Calculated properties

[HSE06 hybrid DFT] monoclinic Mo2Cr3C2 (C2/m), +2.4% [100] uniaxial strain (remark: doubtful: the average over energy may be far from the value at the Fermi level itself, and can even change the other way): density of states within about 0.2 eV of the Fermi level = 0.408 states/eV per atom
[DFT (PBEsol)] tetragonal YZr2Co3 (P4/mmm) (remark: doubtful): net moment = 0.2 μB/atom
[LAK] rhombohedral Sn3Te4 (R-3m), +0.75% (0001) biaxial strain: density of states within about 0.2 eV of the Fermi level = 0.200 states/eV per atom
[SevenNet-l3i5 (machine-learned potential)] tetragonal Ru3PtNiAl5 (P4mm): lowest optical phonon at the zone centre (negative if imaginary) = 39.40 cm⁻¹
[PET-MAD-S 1.6 (machine-learned potential)] rhombohedral YInS2 (R-3m): energy of formation = -1.7 eV/atom
[BEEF-vdW] orthorhombic Al2In4N3As3 (Amm2): volume = 21 Å³/atom
[MACE-MPA-0 (machine-learned potential)] orthorhombic Cu2FeGeSe4 (Pmn2_1) (remark: not the ground state): bulk modulus = 58 GPa
[HSE06 hybrid DFT] trigonal TiReS4 (P-3m1), under 3 GPa: largest spin moment on one atom = 0.821 μB